Simulation summary

Calculations on RuFe in Pm-3m with GGA-PBE yield a net spin moment of 1.48 μB/atom.
With PET-OMat-S (machine-learned potential), we obtain for IrRhCo2 in Cm (-2% uniaxial deformation along [010]) an energy difference ΔE with respect to the unstrained lattice of 5.023 meV per atom and a tension-positive uniaxial stress of -6.413 GPa.
Calculations on Ta2Mo2Se7Te in Pm with PBE+D3(BJ) yield a heat of formation of -0.66 eV per atom.
Calculations on GeSi2O6 in C222 (+1.2% equibiaxial strain in (100)) with PET-OMat-S+D3(BJ) (machine-learned potential) yield a cell volume per atom of 14.9 A^3/atom.